Computed values

According to LAK on r2SCAN geometries, Zn$_2$SnO$_4$ (P$_{4122}$) containing 7.7×10²⁰ cm⁻³ substitutional Zr on Sn sites (6.25% site fraction) (periodic array of neutral dopants, at the undoped r2SCAN lattice, no spin-orbit coupling) (remark: not checked against measurements) has a CB velocity ratio (doped/undoped, corrected for zone folding, at the E$_F$ expected for 1 e⁻ per dopant) of 0.99, a spectral weight of the unfolded conduction band at the level corresponding to one electron per dopant of 97 %, a fraction of conduction-band weight on zirconium at the level one electron per dopant would fill to of 0.2 % and a projected weight of the undoped conduction band on the atom to be replaced, at the level one electron per dopant would reach of 1.4 %. According to LAK on r2SCAN geometries, Zn$_2$SnO$_4$ (P$_{4122}$) doped to 1.5×10²¹ cm⁻³ with Ga on the Zn sublattice (6.25% of sites) (periodic array of neutral dopants, site beside 6 O, at the undoped r2SCAN lattice, site symmetry 2, no spin-orbit coupling) (remark: not checked against measurements; another form is close in energy, and other methods may prefer it) has a band velocity at the Fermi surface normalized to the undoped band's (corrected for the dopant array's band folding) of 1, an unfolded spectral weight at the Fermi wave vector k$_F$ of 99 %, a site-projected band weight on Ga (Fermi surface) of 1.9 % and a projected weight of the undoped band on the atom to be replaced, at the Fermi surface of 1.1 %. According to r2SCAN, lead-doped SiGe (F-43m) with a dopant concentration of 3.7×10²⁰ atoms/cm³ (1.56% of the silicon replaced) (ordered alloy, periodic array of neutral dopants, at the undoped r2SCAN lattice, no spin-orbit coupling) (remark: not checked against measurements) has a CB velocity ratio (doped/undoped, corrected for zone folding, at the E$_F$ expected for 1 e⁻ per dopant) of 1, a spectral weight of the unfolded conduction band at the level corresponding to one electron per dopant of 98 %, a fraction of conduction-band weight on lead at the level one electron per dopant would fill to of 1.0 % and a projected weight of the undoped conduction band on the atom to be replaced, at the level one electron per dopant would reach of 0.7 %. According to LAK on r2SCAN geometries, ZnO (space group P6_3mc) doped with 5.9×10²⁰ cm⁻³ of Pb replacing 1.39% of the Zn atoms (periodic array of neutral dopants, at the undoped r2SCAN lattice, no spin-orbit coupling) (remark: not checked against measurements) has a CB velocity ratio (doped/undoped, corrected for zone folding, at the E$_F$ expected for 1 e⁻ per dopant) of 0.95, a spectral weight of the unfolded conduction band at the level corresponding to one electron per dopant of 88 %, a fraction of conduction-band weight on lead at the level one electron per dopant would fill to of 2.0 % and a projected weight of the undoped conduction band on the atom to be replaced, at the level one electron per dopant would reach of 0.7 %. According to LAK on r2SCAN geometries, MgZnO2 (Pmc21) with Sb on 6.25% of the Zn sites (1.3×10²¹ cm⁻³) (ordered alloy, periodic array of neutral dopants, at the undoped r2SCAN lattice, site symmetry m, no spin-orbit coupling) (remark: not checked against measurements; another form is close in energy, and other methods may prefer it; the mass is rough, as the band is strongly mixed) has a band velocity at the Fermi surface normalized to the undoped band's (corrected for the dopant array's band folding) of 0.77. At the LAK on r2SCAN geometries level, CdTe (F-43m) with P on 1.56% of the Te sites (2.3×10²⁰ cm⁻³) (periodic array of neutral dopants, at the undoped r2SCAN+rVV10 lattice, no spin-orbit coupling) (remark: not checked against measurements) shows a band velocity at the Fermi surface normalized to the undoped band's (corrected for the dopant array's band folding) of 0.96, an unfolded spectral weight at the Fermi wave vector k$_F$ of 94 %, a site-projected band weight on P (Fermi surface) of 3.4 % and a projected weight of the undoped band on the atom to be replaced, at the Fermi surface of 1.3 %. At the r2SCAN level, oxygen-doped SiGe (F-43m) with a dopant concentration of 3.7×10²⁰ atoms/cm³ (1.56% of the germanium replaced) (ordered alloy, periodic array of neutral dopants, at the undoped r2SCAN lattice, site symmetry mm2, no spin-orbit coupling) (remark: not checked against measurements) shows a CB velocity ratio (doped/undoped, corrected for zone folding, at the E$_F$ expected for 1 e⁻ per dopant) of 0.99, a spectral weight of the unfolded conduction band at the level corresponding to one electron per dopant of 88 %, a fraction of conduction-band weight on oxygen at the level one electron per dopant would fill to of 1.1 % and a projected weight of the undoped conduction band on the atom to be replaced, at the level one electron per dopant would reach of 0.8 %. At the TASK on r2SCAN geometries level, lutetium-doped R3m InGaZnO$_4$ with a dopant concentration of 1.4×10²¹ cm⁻³ (11.1% of the gallium sites) (crystal with Ga and Zn in separate layers, periodic array of neutral dopants, at the undoped r2SCAN lattice, no spin-orbit coupling) (remark: not checked against measurements) shows a CB velocity ratio (doped/undoped, corrected for zone folding, at the E$_F$ expected for 1 e⁻ per dopant) of 1, a spectral weight of the unfolded conduction band at the level corresponding to one electron per dopant of 97 %, a fraction of conduction-band weight on lutetium at the level one electron per dopant would fill to of 1.0 % and a projected weight of the undoped conduction band on the atom to be replaced, at the level one electron per dopant would reach of 2.1 %. At the TASK on r2SCAN geometries level, InN (space group P63mc) doped with 2.0×10²¹ cm⁻³ O (6.25% of the N sublattice) (periodic array of neutral dopants, at the undoped r2SCAN lattice, no spin-orbit coupling) (remark: not checked against measurements) shows a band velocity at the Fermi surface normalized to the undoped band's (corrected for the dopant array's band folding) of 1, an unfolded spectral weight at the Fermi wave vector k$_F$ of 94 %, a site-projected band weight on O (Fermi surface) of 4.8 % and a projected weight of the undoped band on the atom to be replaced, at the Fermi surface of 3.9 %. According to r2SCAN on r2SCAN+rVV10 geometries, Br-substituted 2H-MoTe$_2$ (P63/mmc, 1.56% of Te replaced, N_Br = 4.1×10²⁰ cm⁻³) (bulk layered crystal, periodic array of neutral dopants, at the undoped r2SCAN+rVV10 lattice, site symmetry 3m, no spin-orbit coupling) (remark: not checked against measurements; another form is close in energy, and other methods may prefer it) has a band velocity at the Fermi surface normalized to the undoped band's (corrected for the dopant array's band folding) of 0.94, an unfolded spectral weight at the Fermi wave vector k$_F$ of 89 %, a site-projected band weight on Br (Fermi surface) of 1.2 % and a projected weight of the undoped band on the atom to be replaced, at the Fermi surface of 0.4 %. At the TASK on r2SCAN geometries level, wurtzite CdSe (P63mc) with Cl on 2.78% of the Se sites (4.9×10²⁰ cm⁻³) (periodic array of neutral dopants, at the undoped r2SCAN+rVV10 lattice, no spin-orbit coupling) (remark: not checked against measurements) shows a band velocity at the Fermi surface normalized to the undoped band's (corrected for the dopant array's band folding) of 0.98, an unfolded spectral weight at the Fermi wave vector k$_F$ of 97 %, a site-projected band weight on Cl (Fermi surface) of 1.3 % and a projected weight of the undoped band on the atom to be replaced, at the Fermi surface of 1.3 %. According to HSE06 on r2SCAN geometries, bulk ZnTe (F-43m) in which Br substitutes for 6.25% of the Te (N_Br = 1.1×10²¹ cm⁻³) (periodic array of neutral dopants, at the undoped r2SCAN+rVV10 lattice, no spin-orbit coupling) (remark: not checked against measurements; the band is ill-defined at some k-points; the mass is rough, as the band is strongly mixed) has a band velocity at the Fermi surface normalized to the undoped band's (corrected for the dopant array's band folding) of 0.89. At the LAK on r2SCAN geometries level, InAlP$_2$ in space group P-4m2 doped to 3.4×10²⁰ cm⁻³ with Te on the P sublattice (1.56% of sites) (ordered alloy, periodic array of neutral dopants, at the undoped r2SCAN lattice, no spin-orbit coupling) (remark: not checked against measurements) shows a band velocity at the Fermi surface normalized to the undoped band's (corrected for the dopant array's band folding) of 0.99, an unfolded spectral weight at the Fermi wave vector k$_F$ of 94 %, a site-projected band weight on Te (Fermi surface) of 1.6 % and a projected weight of the undoped band on the atom to be replaced, at the Fermi surface of 0.6 %. At the r2SCAN level, magnesium-doped AlP (F-43m) with a dopant concentration of 3.8×10²⁰ atoms/cm³ (1.56% of the aluminum replaced) (periodic array of neutral dopants, at the undoped r2SCAN lattice, no spin-orbit coupling) (remark: not checked against measurements) shows a band velocity at the Fermi surface normalized to the undoped band's (corrected for the dopant array's band folding) of 0.85, an unfolded spectral weight at the Fermi wave vector k$_F$ of 76 %, a site-projected band weight on Mg (Fermi surface) of 1.1 % and a projected weight of the undoped band on the atom to be replaced, at the Fermi surface of 0.3 %. According to LAK on r2SCAN geometries, GaN (P63mc) with F on 1.39% of the N sites (6.1×10²⁰ cm⁻³) (periodic array of neutral dopants, at the undoped r2SCAN lattice, site symmetry m, no spin-orbit coupling) (remark: not checked against measurements; another form is close in energy, and other methods may prefer it) has a CB velocity ratio (doped/undoped, corrected for zone folding, at the E$_F$ expected for 1 e⁻ per dopant) of 0.91, a spectral weight of the unfolded conduction band at the level corresponding to one electron per dopant of 89 %, a fraction of conduction-band weight on fluorine at the level one electron per dopant would fill to of 0.5 % and a projected weight of the undoped conduction band on the atom to be replaced, at the level one electron per dopant would reach of 0.9 %. According to LAK on r2SCAN geometries, MgZnO2 (Pmc21) with Ga on 3.12% of the Mg sites (6.6×10²⁰ cm⁻³) (ordered alloy, periodic array of neutral dopants, at the undoped r2SCAN lattice, no spin-orbit coupling) (remark: not checked against measurements) has a band velocity at the Fermi surface normalized to the undoped band's (corrected for the dopant array's band folding) of 0.99, an unfolded spectral weight at the Fermi wave vector k$_F$ of 95 %, a site-projected band weight on Ga (Fermi surface) of 3.0 % and a projected weight of the undoped band on the atom to be replaced, at the Fermi surface of 0.3 %. According to LAK on r2SCAN geometries, sulfur-doped AlAs (F-43m) with a dopant concentration of 3.4×10²⁰ atoms/cm³ (1.56% of the arsenic replaced) (periodic array of neutral dopants, at the undoped r2SCAN lattice, no spin-orbit coupling) (remark: not checked against measurements) has a band velocity at the Fermi surface normalized to the undoped band's (corrected for the dopant array's band folding) of 1, an unfolded spectral weight at the Fermi wave vector k$_F$ of 95 %, a site-projected band weight on S (Fermi surface) of 2.5 % and a projected weight of the undoped band on the atom to be replaced, at the Fermi surface of 0.7 %. At the r2SCAN level, tin-doped InSb (F-43m) with a dopant concentration of 4.5×10²⁰ atoms/cm³ (3.12% of the indium replaced) (periodic array of neutral dopants, at the undoped r2SCAN+rVV10 lattice, no spin-orbit coupling) (remark: not checked against measurements) shows a band velocity at the Fermi surface normalized to the undoped band's (corrected for the dopant array's band folding) of 1.01, an unfolded spectral weight at the Fermi wave vector k$_F$ of 95 %, a site-projected band weight on Sn (Fermi surface) of 7.7 % and a projected weight of the undoped band on the atom to be replaced, at the Fermi surface of 1.7 %. According to r2SCAN, cubic SrTiO3 (Pm-3m) with Ta on 3.7% of the Ti sites (6.2×10²⁰ cm⁻³) (periodic array of neutral dopants, at the undoped r2SCAN lattice, no spin-orbit coupling) (remark: not checked against measurements; forms that distort the whole host were lower) has a band velocity at the Fermi surface normalized to the undoped band's (corrected for the dopant array's band folding) of 1.01, an unfolded spectral weight at the Fermi wave vector k$_F$ of 99 %, a site-projected band weight on Ta (Fermi surface) of 1.9 % and a projected weight of the undoped band on the atom to be replaced, at the Fermi surface of 3.6 %. According to TASK on r2SCAN geometries, MgZnO2 (Pmc21) with Ce on 12.5% of the Mg sites (2.6×10²¹ cm⁻³) (ordered alloy, periodic array of neutral dopants, at the undoped r2SCAN lattice, no spin-orbit coupling) (remark: not checked against measurements; the mass is rough, as the band is strongly mixed) has a band velocity at the Fermi surface normalized to the undoped band's (corrected for the dopant array's band folding) of 0.80. According to TASK on r2SCAN geometries, wurtzite CdS (P63mc) with Ga on 6.25% of the Cd sites (1.2×10²¹ cm⁻³) (periodic array of neutral dopants, at the undoped r2SCAN+rVV10 lattice, no spin-orbit coupling) (remark: not checked against measurements; the mass is rough, as the band is strongly mixed) has a band velocity at the Fermi surface normalized to the undoped band's (corrected for the dopant array's band folding) of 1.03. According to HSE06 on r2SCAN geometries, InN (space group P6_3mc) doped with 8.9×10²⁰ cm⁻³ of Te replacing 2.78% of the N atoms (periodic array of neutral dopants, at the undoped r2SCAN lattice, no spin-orbit coupling) (remark: not checked against measurements) has a band velocity at the Fermi surface normalized to the undoped band's (corrected for the dopant array's band folding) of 1.01, an unfolded spectral weight at the Fermi wave vector k$_F$ of 94 %, a site-projected band weight on Te (Fermi surface) of 1.4 % and a projected weight of the undoped band on the atom to be replaced, at the Fermi surface of 1.7 %. According to LAK on r2SCAN geometries, bulk GaSb (F-43m) in which Sn substitutes for 6.25% of the Ga (N_Sn = 1.1×10²¹ cm⁻³) (periodic array of neutral dopants, at the undoped r2SCAN+rVV10 lattice, no spin-orbit coupling) (remark: not checked against measurements) has a band velocity at the Fermi surface normalized to the undoped band's (corrected for the dopant array's band folding) of 1.01, an unfolded spectral weight at the Fermi wave vector k$_F$ of 86 %, a site-projected band weight on Sn (Fermi surface) of 8.7 % and a projected weight of the undoped band on the atom to be replaced, at the Fermi surface of 2.9 %. According to r2SCAN, InAlP$_2$ in space group P-4m2 doped to 3.4×10²⁰ cm⁻³ with Se on the P sublattice (1.56% of sites) (ordered alloy, periodic array of neutral dopants, at the undoped r2SCAN lattice, no spin-orbit coupling) (remark: not checked against measurements) has a band velocity at the Fermi surface normalized to the undoped band's (corrected for the dopant array's band folding) of 0.99, an unfolded spectral weight at the Fermi wave vector k$_F$ of 93 %, a site-projected band weight on Se (Fermi surface) of 2.2 % and a projected weight of the undoped band on the atom to be replaced, at the Fermi surface of 0.6 %.